Simulation summary

With PBE, we obtain for PdTe2 (palladium ditelluride) (Pa-3) a ΔE_f of -0.30 eV atom⁻¹. Experiment gives PdTe2 (P-3m1) a formation enthalpy of -75.75 kJ/mol (298.15 K, solution calorimetry).
Calculations on a two-dimensional crystal of In2S3 (indium sulfide) (R-3m) (1 layer thick) with PBE+D3(BJ) yield a conduction band minimum below the vacuum level of 5.77 eV.
With LDA, we obtain for the (11-20) surface of AgHF2 (R-3m) (5.5 Å film) an ionization potential of 6.22 eV.
Calculations on a two-dimensional crystal of MnNiCl4 with HSE06 yield a magnetization M of 1.17 μB/atom.